At the r2SCAN+rVV10 level, orthorhombic InBN in Pca2₁ shows a density of 4.52 g/cm³, an energy above competing phases of 115 meV/atom, a cohesive energy of 5.41 eV/atom and a states at Fermi level of 0.20 per eV per atom. According to r2SCAN+rVV10, Ca5Au2Te2 in R-3m has a density of 4.98 g/cm³, an energy above competing phases of 141 meV/atom, a cohesive energy of 3.74 eV/atom and a states at Fermi level of 0.41 per eV per atom. According to PBE, rhombohedral La₂Ir₃Be in R3̄m has a density of 13.05 g/cm³, an energy above competing phases of 32 meV/atom, a cohesive energy of 6.31 eV/atom and a states at Fermi level of 0.63 per eV per atom. According to r2SCAN+rVV10, Nb3CAs2 in P63/mmc has a density of 7.96 g/cm³, an energy above competing phases of -16 meV/atom, a cohesive energy of 6.50 eV/atom and a states at Fermi level of 0.24 per eV per atom. At the r2SCAN+rVV10 level, trigonal TlTe₂ in P3̄m1 shows a density of 8.15 g/cm³, an energy above competing phases of 174 meV/atom, a cohesive energy of 2.47 eV/atom and a states at Fermi level of 0.59 per eV per atom. At the r2SCAN+rVV10 level, tetragonal TiSnTe in P4/nmm shows a density of 7.34 g/cm³, an energy above competing phases of 95 meV/atom, a cohesive energy of 4.12 eV/atom and a states at Fermi level of 0.36 per eV per atom. At the r2SCAN+U level, orthorhombic NaLiO in Cmce shows a density of 2.17 g/cm³ and an energy above competing phases of 109 meV/atom. According to optB86b-vdW, 2H-TaS₂ in P6₃/mmc has a density of 7.09 g/cm³ and a states at Fermi level of 0.79 per eV per atom. As measured, it has a density of 6.86 g/cm³ (hexagonal). At the r2SCAN level, orthorhombic Na₄AlGe in Amm2 shows a density of 1.87 g/cm³, an energy above competing phases of 131 meV/atom and a states at Fermi level of 0.44 per eV per atom. According to r2SCAN+rVV10, trigonal BiTeI in P3m1 has a density of 6.68 g/cm³, an energy above competing phases of -31 meV/atom and a cohesive energy of 2.58 eV/atom. Experiment gives it a density of 6.91 g/cm³. According to r2SCAN, orthorhombic TaVP in Pnma has a density of 10.55 g/cm³, an energy above competing phases of -54 meV/atom, a cohesive energy of 6.25 eV/atom and a states at Fermi level of 0.57 per eV per atom. At the r2SCAN level, tetragonal SrMgSi in P4/nmm shows a density of 3.00 g/cm³, an energy above competing phases of -76 meV/atom, a cohesive energy of 3.20 eV/atom and a states at Fermi level of 0.03 per eV per atom.